Computed values

Crystal	Space group	System	Functional	Remark	Result
Al3InAsSb3	R3m	-	PET-OMat-S (machine-learned potential)	-	B0 49 GPa
CrLi₂O₄	Cmcm	v(O)⁰ center (2-fold site), 28 atoms per supercell	PBE0	doubtful	calculated largest energy gap near the Fermi level 1.838 eV
ordered GaP₀.₈As₀.₂	I4̄	-	PBE	-	harmonic average of the effective mass of holes over crystal directions 0.173 m0
Ta3CN2	Amm2	(010) surface, 13.5 Å film	WC	-	calculated VBM–CBM gap 0.0 eV